Computed values

Q: What does DFT (r2SCAN) give for tetragonal CaPd2Ge2 in I4/mmm?
A: The negative of the ratio of the real to the imaginary part of the permittivity at 633 nm is 0.53, the optical reflectance for 633 nm light is 57 %, the luminous transmittance in daylight (10 nm film) is 47 % and the reflectivity difference ΔR between polarisations at λ = 633 nm is 25 points.